{"compound": "CaCe₃Se₄", "space_group": "Cmmm, #65", "method": "PBEsol+SOC", "density of states N(E) averaged over approximately EF ± 0.4 eV [states/eV per atom]": 2.762, "largest single-site spin moment (m_max) [Bohr magnetons]": 0.850, "highest atom-resolved orbital moment mL in absolute value [Bohr magnetons]": 0.798}
{"compound": "VWB₄", "space_group": "Pmmm, #47", "system": "1 + 1 superlattice", "method": "TASK", "density of states N(E) averaged over approximately EF ± 0.4 eV [states/eV per atom]": 0.398}